- KCuAu4S3 (No. 72): HSE06 hybrid DFT theoretical least direct gap 2.78 eV
- MgBr2·9H2O (C2/c): r2SCAN+D3 theoretical least direct gap 5.10 eV
- Ac2NiCoO6 (No. 148): r2SCAN+U theoretical least direct gap 1.02 eV
- iron(III) oxide-hydroxide (FeO(OH)) (No. 44): HSE06 hybrid DFT theoretical least direct gap 4.02 eV